Simulation summary

* GaS (gallium monosulfide) (R-3m): HSE06 with spin-orbit coupling where it matters, at 300 K hole density-of-states effective mass (HSE06) 1.09 m0